DFT results

Crystal; Space group; Method; Result
KTi4N5; R-3m; PBEsol+DMFT at 600 K, paramagnetic; "correlation-induced mass enhancement calculated with DMFT 1.18; coefficient of the T-linear electronic heat capacity per formula unit in DMFT 5.5 mJ/(mol K²); equal-time local moment from DMFT 1.42 Bohr magnetons; long-time μ_loc (DMFT) 0.09 Bohr magnetons; PM-state E_gap (DMFT) 0.0 eV"
ordered Hg0.5Cd0.5Se0.5S0.5; R3m; r2SCAN+rVV10; "ρ 6.53 g/cm³; energy above the lowest-energy combination of other phases 37 meV atom⁻¹; E_coh per atom 2.43 eV atom⁻¹"